Within RPBE//rev-vdW-DF2, the reaction cyclo[CH2CHCHCHCHCH]* → C6H6* + H* on Al-terminated γ-TiAl(110) (remark: not checked against measurements) is found to have a reaction energy (each species adsorbed separately) of -0.97 eV. Within rev-vdW-DF2 on r²SCAN+rVV10 geometries, the reaction Hf-O + NH3 → Hf-NH2 + H-O of one molecule with one Hf-O bond in a-HfO2 (average of 3 typical bonds) (remark: the same calculation in r2SCAN+rVV10 missed its lab check on reaction energies; a learned potential made the glass; the search is unsure in glasses with a metal; at some sites the attacked bond doesn't fully break) is found to have a reaction energy (from the free gas and the empty glass, negative if favourable) of 1.68 eV.